{"formula": "Sr₂Cu₂ThSe₅", "sg": "#12", "xc": "strained cells' stresses (r²SCAN+rVV10)", "longitudinal modulus, as AMSET was given it [GPa]": 85}
{"formula": "zinc-blende InP", "sg": "#216", "xc": "an independent-particle absorption spectrum (r²SCAN+rVV10, shifted to HSE06's gap)", "photon energy at which absorption reaches 1 per μm [eV]": 1.46, "long-wave birefringence by independent particles": 0.000, "spread of the onset of absorption between polarisations [eV]": 0.00, "long-wave refractive index by independent particles": 3.02, "electronic permittivity by independent particles": 9.13, "limiting solar efficiency of a film 50 nm thick [%]": 12.2, "measured": "refractive index = 3.1 (at 4000 nm), electronic permittivity = 9.6 (cubic)"}